| Formula | Symmetry | Theory | Result |
|---|---|---|---|
| Mn3Fe | Pmm2 | DFT (r2SCAN) | largest spin moment within a sphere 3.70 μB |
| Sc4CoPd3 | P4/mmm | DFT (r2SCAN) | largest spin moment within a sphere 1.47 μB |
| Sr2CuCrO3S | P4/nmm | DFT (r2SCAN) | largest spin moment within a sphere 2.23 μB |
| Li2Mn3Cl8 | Cmce | r2SCAN+U | largest spin moment within a sphere 4.50 μB; mean spin splitting in the top 1 eV of filled states 0.010 eV; mean spin splitting in the bottom 1 eV of empty states 0.003 eV; best other order less best altermagnet -0.2 meV per magnetic atom |
| Ba3CrTa2O9 | C2/m | r2SCAN+U | largest spin moment within a sphere 3.08 μB |
| MgFe2Cr3O8 | Cm | r2SCAN+U | largest spin moment within a sphere 3.99 μB |
| Sc3Co2RuSn3 | P-62m | DFT (r2SCAN) | largest spin moment within a sphere 1.27 μB; best other order less best altermagnet -4.5 meV per magnetic atom |
| WMn3Ni12 | P4/mmm | DFT (r2SCAN) | largest spin moment within a sphere 3.65 μB |